[PBE+D3] Ga3InSe2Te2 in P3m1: calculated gap between filled and empty levels = 0.018 eV
[HSE] molybdenum sulfide selenide (MoSeS) in P-3m1, Bi substituting for Mo (BiMo) (next to 6 S), with 8.33% bismuth (remark: doubtful: a missing or small moment may come from starting with too little spin, or none): calculated gap between filled and empty levels = 0.000 eV, net spin moment of the cell = 0.000 μB, largest spin moment on one atom = 0.000 μB
[HSE06@PBE] CuAu-ordered AlGaN2, neutral interstitial N (N_i), 32-atom supercell: calculated gap between filled and empty levels = 2.386 eV, net spin moment of the cell = 1 μB, largest spin moment on one atom = 0.236 μB
[HSEsol] Cd2MgO6Zn3 in C222, neutral vacant Zn site (VZn) (site 2 of 2), 24-atom supercell: calculated gap between filled and empty levels = 1.063 eV, net spin moment of the cell = 2 μB, largest spin moment on one atom = 0.445 μB
[GGA-PBEsol] Si4Ge3Sn in Cm, neutral Ge-on-Sn antisite, 32-atom cell: calculated gap between filled and empty levels = 0.000 eV
[r²SCANh] B2Ga3InP6 in P3m1, neutral vacant P site (VP) (site 5 of 6), 36-atom supercell (remark: doubtful: the step to a band edge, which was taken from another method's bands, may not hold here): calculated gap between filled and empty levels = 0.000 eV
[GGA-PBE] TlGaTi2S6 in Pmm2, As substituting for S (4-fold site), 8.33% As: calculated gap between filled and empty levels = 0.000 eV
[PBE+D3(BJ)] BiSbSe3 in R3m, neutral Bi-on-Sb antisite, under -0.5% of biaxial strain in the (0001) plane, 35-atom cell: calculated gap between filled and empty levels = 0.000 eV
[GGA-PBE] In2Al2As2SbP in Pm, Si substituting for As (site 2 of 2), 25% Si: calculated gap between filled and empty levels = 0.000 eV
[GGA-PBE] Ge3Si2Sn in Cm, neutral vacant Si site (VSi) (site 1 of 3), 36-atom supercell: calculated gap between filled and empty levels = 0.000 eV
[GGA-PBEsol] Al2AsIn2N3 in Pm: calculated gap between filled and empty levels = 0.000 eV
[GGA-PBE] Ag3KSe2 in C2/m, neutral vacant Ag site (VAg) (next to 7 Ag and 3 Se), 36-atom supercell: calculated gap between filled and empty levels = 0.000 eV
[r²SCAN] GaAl6As7 in Cm, neutral As-on-Al antisite (site 3 of 6), 42-atom cell: calculated gap between filled and empty levels = 0.559 eV
[RPBE] As2Ga3Sb in P3m1, Se substituting for Sb (SeSb), 1-in-4 replacement: calculated gap between filled and empty levels = 0.000 eV
[PBE+D3] GeSSe in P3m1, neutral antisite S on the Se sublattice (SSe) (site 1 of 2), 24-atom supercell: calculated gap between filled and empty levels = 0.000 eV
[GGA-PBEsol] In3PSb2 in Cm: calculated gap between filled and empty levels = 0.000 eV